Simulation summary

According to r2SCAN, In₄B₉N₁₃ (#164) has an atomic volume of 12.0 Å^3/atom.

According to G0W0@r²SCAN, before the exciton, Sn₂TiO₆ (#60) has a calculated G₀W₀ quasiparticle gap (excitonic effects neglected) of 4.49 eV.